Computed values

Calculations on Hf on the Ti site (next to 10 Si) in Ti$_4$GeSi$_7$ in C2 (doped with 8.33% hafnium) with PBE yield a density of states within about 0.4 eV of the Fermi level of 0.362 states/eV per atom.
Calculations on the (010) Ta$_3$B$_4$ surface in Immm (8.2 Å thick layer) with PBE (remark: doubtful: it includes the strain energy of another functional's geometry) yield a surface energy of 3.70 J/m2.
With PET-MAD-S 1.6 (machine-learned potential), we obtain for Ta$_2$C in P$\bar{3}$1m an elastic constant C44 of 170.2 GPa, a Poisson's ratio (Hill average) of 0.275, a longitudinal speed of sound in a polycrystal of 5.444 km/s, a transverse speed of sound in a polycrystal of 3.035 km/s and an elastic Debye temperature of 420.4 K.
With PBE, we obtain for B on the Zn site in Mg$_3$Zn$_2$O$_5$ in Immm (on 1 of 10 sublattice sites) a mean distance from the doped site to its 6 nearest neighbours of 1.893 Å and a change in volume per atom of 1.058 %.
Calculations on Ti2CuAl in Pmmm with r2SCAN yield a density of states within about 0.4 eV of the Fermi level of 0.863 states/eV per atom.
With PBEsol, we obtain for the (110) surface of CaHF in F-43m (7.7 Å film) an ionization energy of 4.94 eV.
With PBEsol, we obtain for the (10-10) surface of CoAl in P63/mmc (9.3 Å film) (remark: doubtful: the cells may differ in a second way, such as a distortion that only some of them made, so their differences needn't come from the stated change) a surface energy of 1.25 J/m2.
With HSE06, we obtain for CdHgSe$_2$ in P3m1 a calculated band gap of 0.62 eV.